Calculated properties

Y2Ir3Al (R-3m) by r²SCAN → elastic constant C11 303 GPa, elastic constant C12 99.2 GPa, elastic constant C13 117 GPa, elastic constant C33 276 GPa, elastic constant C44 43.9 GPa, elastic constant C14 8.7 GPa
La3Ga5HfO14 (P321) by r²SCAN → elastic constant C11 185 GPa, elastic constant C12 102 GPa, elastic constant C13 101 GPa, elastic constant C33 256 GPa, elastic constant C44 50.8 GPa, elastic constant C14 -7.5 GPa